Q: What does vdW-DF2 give for CF2 on p(2×1)-O/Mo(110), 0.5 ML O in threefold hollows (molecular adsorption, coverage 0.89 nm⁻²) (remark: not checked against measurements)?
A: The binding energy to the surface (negative if bound) is -1.66 eV.

Task: estimate the RPBE ΔSCF on r2SCAN+rVV10 geometries result for a P atom (bonded to 2 Ni and 2 Al of the surface) of reacted PCl3 (split into P (on Al and Ni) and 3 × Cl (on Al and Ni)) on bare NiAl(110) surface (adsorbed at an areal density of 1.08/nm²) (remark: its lab check passed, but had no case like this; other products may be lower).
Answer: binding energy E_b of the phosphorus 2p3/2 level with respect to the Fermi energy after calibration to one experimental line 127.98 eV

Q: What does PBEsol on HSE06 geometries give for V_O in monoclinic O2Zr (charge -1, spin 1/2, on the O site with 4 Zr at a mean 2.21 Å, about C1 symmetry, nucleus: Zr with 6 O at 2.07 to 2.26 Å, 3.43 Å from the atom with the most spin)?
A: The Voronoi atomic spin population ρ is 0.057 electrons.

Q: What does rev-vdW-DF2 give for the reaction CHNCH* → HCN* + CH* on Si-terminated CoSi2(111)?
A: The d(N–C) at the transition state for the bond being cleaved is 2.08 Å, the magnitude of the TS imaginary frequency with the slab atoms held fixed is 252 cm^-1, the net charge on the adsorbate at the saddle point (Bader partitioning) is -2.40 e and the zero-point vibrational energy correction to the forward reaction barrier is -0.08 eV.